Computed values

MACE-MPA-0 (machine-learned potential) predicts that the indium gold antimonide In3AuSb4 (I-42m) has a shear modulus (Hill average) of 14.68 GPa, a Young's modulus (Hill average) of 39.35 GPa, an elastic constant C11 of 50.35 GPa, an elastic constant C12 of 36.08 GPa, an elastic constant C13 of 36.15 GPa and an elastic constant C33 of 52.41 GPa.